Crystal & Symmetry & System & Method & Remark & Result \\
\hline
Y8C3Se4O & R-3m & - & PBEsol & - & density of states within about 0.4 eV of the Fermi level 0.247 states/eV per atom \\
tetragonal HfNi₇As₂ & No. 139 & (100) slab, 5.6 Å thick layer & r2SCAN+SOC & doubtful: it includes the strain energy of another functional's geometry & surface energy 1.81 J/m² \\
La2Ni2Sn & P4/mbm & - & MS0 & doubtful: it includes the strain energy of another functional's geometry & energy of formation -0.51 eV per atom \\
Zr2RuGe2 & P4/mbm & - & PBEsol & - & energy of formation -0.82 eV per atom \\